Calculated properties

FrY2F7 (Cmmm), neutral francium self-interstitial (Fr_i), 30-atom simulation cell
functional: HSE06
calculated largest energy gap near the Fermi level: 7.940 eV
calculated HOMO-LUMO energy gap ΔEHL: 0.187 eV
net spin magnetization integrated over the cell: 1 Bohr magnetons
maximum local spin moment: 0.087 Bohr magnetons

Rb2FeSe2O6 (R-3m), neutral O interstitial, 44-atom cell
functional: r²SCAN
largest displacement of a host atom: 2.031 Å

ordered Mg0.2Cd0.8S (Cm), chlorine incorporated on the sulfur sublattice (ClS) (site 2 of 5), 1/15 substitution
functional: LAK
calculated largest energy gap near the Fermi level: 1.875 eV
calculated HOMO-LUMO energy gap ΔEHL: 0.000 eV

Zr3Ti3Ge2Si (P-62m)
functional: PET-MAD-S 1.6 (machine-learned potential)
K0: 109 GPa

La2Pt8P (Cm), neutral platinum-on-lanthanum antisite (PtLa), 33-atom simulation cell
functional: PBEsol
density of states within about 0.4 eV of the Fermi energy: 0.504 states/eV per atom

Heusler ZrNi2In (Fm-3m), Ti substituting for Zr, 1 in 8
functional: r²SCAN
density of states within about 0.4 eV of the Fermi energy: 0.706 states/eV per atom

CoPdAu2Sn4 (C2/m), (010) facet, 4.1 Å thick layer
functional: WC
remark: doubtful: it includes the strain energy of another functional's geometry
surface energy per unit area: 1.03 J m-2

Hf3ZrSeTe7, Bi substituting for Hf (site 1 of 3) in a sheet, 1 in 12
functional: HSE06
remark: doubtful
WF: 5.35 eV

Hf4Zr3Ti (Pmn21), Na substituting for Zr (site 1 of 2), 1 in 12
functional: HSE06
ΔE_sub: 2.15 eV

SnPbHgO2Cl2 (Cm)
functional: r²SCAN
remark: doubtful: the cell and its end members may not have kept one structure
E_mix (ref. Pb2HgO2Cl2 and Sn2HgO2Cl2, both C2/m): -4.075 meV atom⁻¹

ScRhCoSi2 (I-4m2)
functional: r²SCAN
density of states within about 0.2 eV of the Fermi energy: 0.425 states/eV per atom

LaNiBi (F-43m), neutral Bi vacancy, 24-atom cell, from the pure elements
functional: HSE06
remark: doubtful: it includes the strain energy of another functional's geometry
formation enthalpy: 3.85 eV